First-principles data

PET-OMat-S (machine-learned potential) run on TiFeAs (space group P-62m) finished: V/N = 14 Å^3/atom
PET-OMat-S (machine-learned potential) run on Au4InSn2Sb (space group Pmm2) finished: V/N = 23 Å^3/atom